Calculated properties

| Compound | Theory | E − E(C2221) [meV atom⁻¹] |
|---|---|---|
| fluorite-type SiO₂ | DFT-PBE | 1269 |